DFT results

Ga₃Mn₅ in Cmmm, (221) face by DFT (r2SCAN) → surface energy 1.3 J/m2
defect chalcopyrite Al₂ZnTe₄ by r2SCAN+rVV10 → density 4.91 g/cm³, energy above competing phases -24 meV/atom, cohesive energy 3.29 eV/atom [experiment: density 4.95 g/cm³ (defect chalcopyrite, structure assignment uncertain)]
Na₈Si₇O₁₈ in R3̄m by DFT (r2SCAN) → shear modulus 72 GPa, Young's modulus 182 GPa
MgNiAs2O6 in P1, double counting: following, bands: r2scan, kelvin: 600 by r2SCAN+DMFT at 600 K → share of one kind of magnetic ion in the states at the poorer edge of the gap by DMFT 15 %
SbAsS₃ in Pnma by hybrid DFT (HSE06) → computed least direct gap 1.33 eV
AlCo₂Ge in Fm3̄m by DFT (r2SCAN) → volume 12 Å³/atom
Cu₃Ba₂O₅ in Cmmm, double counting: fixed, bands: pbesol, kelvin: 600 by PBEsol+DMFT at 600 K with a fixed double counting, paramagnetic → paramagnet's gap by DMFT 0.0 eV, mass enhancement by DMFT 2.75, electronic heat capacity coefficient γ by DMFT, per formula unit 27.6 mJ/(mol K²), paramagnet's largest lasting local moment along one axis by DMFT 0.42 μB, largest instantaneous local moment along one axis by DMFT 0.835 μB
MnZn2Ga in P4/mmm by r2SCAN+DMFT at 600 K with a fixed double counting → magnetic ions' share of the states at the poorer edge of the gap by DMFT, taken as 0 if there is no gap or a wide band sets it 0.00 %